{"compound": "YHOS", "space_group": "P21/m", "system": "(010) surface, 5.8 Å film", "method": "HSE06", "conduction band minimum below the vacuum level [eV]": 1.8}
{"compound": "LaTlSSe", "space_group": "R3m", "system": "(11-20) surface, 6.4 Å film", "method": "rMS-RPBEl", "conduction band minimum below the vacuum level [eV]": 2.5}
{"compound": "BeZnSe2", "system": "(010) film, about 8 Å thick ({110} on the underlying cubic axes)", "method": "PBEsol", "conduction band minimum below the vacuum level [eV]": 3.1}
{"compound": "GaS", "space_group": "Pnnm", "system": "(001) surface, 10.9 Å film", "method": "PBEsol", "conduction band minimum below the vacuum level [eV]": 4.1}
{"compound": "In4GaP3As2", "space_group": "Imm2", "system": "(100) surface, 8.3 Å film", "method": "HSE06", "conduction band minimum below the vacuum level [eV]": 3.7}
{"compound": "trigonal Y2CN2O2", "space_group": "P-3m1", "system": "(11-20)-oriented surface, 3.7 Å thick film", "method": "r2SCAN+rVV10", "conduction band minimum below the vacuum level [eV]": 1.5}
{"compound": "orthorhombic La2OSe2", "space_group": "Cmc2_1", "system": "(100)-oriented surface, 6.2 Å thick film", "method": "HSE06", "conduction band minimum below the vacuum level [eV]": 2.2}
{"compound": "monoclinic YScO4", "space_group": "Cm", "system": "(010)-oriented surface, 8.9 Å thick film", "method": "vdW-DF3-opt1", "conduction band minimum below the vacuum level [eV]": 1.8}
{"compound": "monoclinic CsO3 (cesium ozonide)", "space_group": "P2_1/c", "system": "(001)-oriented surface, 7.7 Å thick film", "method": "PBEsol", "conduction band minimum below the vacuum level [eV]": 3.3}
{"compound": "scheelite-type YVO4", "space_group": "I41/a", "system": "(101) surface, 13.7 Å film", "method": "r2SCAN+rVV10", "conduction band minimum below the vacuum level [eV]": 2.8}
{"compound": "WMoS3Se", "system": "atomically thin sheet", "method": "PBEsol", "remark": "doubtful", "conduction band minimum below the vacuum level [eV]": 3.8}
{"compound": "orthorhombic Sc2S2Se", "space_group": "Immm", "system": "(100)-oriented surface, 11.1 Å thick film", "method": "r2SCAN", "conduction band minimum below the vacuum level [eV]": 3.9}
{"compound": "KMnO4 (potassium manganate(VII))", "system": "(001)-oriented slab, ~11 Å thick", "method": "HISS", "conduction band minimum below the vacuum level [eV]": 5.6}
{"compound": "monoclinic Li2MnTeO6", "space_group": "C2", "system": "(100)-oriented surface, 9.5 Å thick film", "method": "r2SCAN", "conduction band minimum below the vacuum level [eV]": 5.6}
{"compound": "Mo2SSe2Te", "system": "atomically thin sheet", "method": "LDA", "remark": "doubtful", "conduction band minimum below the vacuum level [eV]": 3.8}
{"compound": "tetragonal Be4CdTe5", "space_group": "I-4m2", "system": "(100)-oriented surface, 8.1 Å thick film", "method": "HSE06", "conduction band minimum below the vacuum level [eV]": 3.3}
{"compound": "KIrS2", "system": "(11-20)-oriented slab, film thickness ~11 Å, plane indexed on the ordered lattice, Cs replacing the outermost K atoms", "method": "PBEsol", "conduction band minimum below the vacuum level [eV]": 2.3}
{"compound": "hexagonal Ba3CrN3", "space_group": "P6_3/m", "system": "(0001)-oriented surface, 5.4 Å thick film", "method": "PBEsol", "conduction band minimum below the vacuum level [eV]": 1.6}
{"compound": "tetragonal Y2Ge3N4O3", "space_group": "P-42_1m", "system": "(100)-oriented surface, 7.8 Å thick film", "method": "HSEsol", "conduction band minimum below the vacuum level [eV]": 3.3}
{"compound": "AsP", "system": "atomically thin sheet", "method": "HSE06", "remark": "doubtful", "conduction band minimum below the vacuum level [eV]": 4.0}
{"compound": "tetragonal Cu2InAlTe4", "space_group": "I-42m", "system": "(100)-oriented surface, 6.1 Å thick film", "method": "PBEsol", "conduction band minimum below the vacuum level [eV]": 3.8}
{"compound": "monoclinic AgIBr2", "space_group": "C2/m", "system": "(100)-oriented surface, 3.7 Å thick film", "method": "sX-LDA", "conduction band minimum below the vacuum level [eV]": 4.7}
{"compound": "CdHg4S2Se3", "space_group": "I-4m2", "system": "(100) surface, 4.3 Å film", "method": "r2SCAN", "conduction band minimum below the vacuum level [eV]": 4.1}
{"compound": "Bi2Te2Se", "space_group": "P21/m", "system": "(010) surface, 6.5 Å film", "method": "LDA", "remark": "doubtful: the cell's symmetry or starting geometry may have kept it from a lower structure", "conduction band minimum below the vacuum level [eV]": 4.7}